Computed values

single Ru adatom on Cr-substituted Cu(100) (Cr in 1/4 of the top layer) / transition-state theory on PBEsol (remark: not checked against measurements; a lower route may have been missed; a lower site may have been missed; functionals disagree on its spin; the added element's arrangement is assumed; the prefactor is assumed, and may be tenfold off) / exchange frequency per pathway with a surface atom at 25 °C 0.049 s⁻¹ / exchange frequency per pathway with a surface atom at 100 °C 31 s⁻¹ / exchange frequency per pathway with a surface atom at 250 °C 48000 s⁻¹ / exchange frequency per pathway with a surface atom at 400 °C 2.9e+06 s⁻¹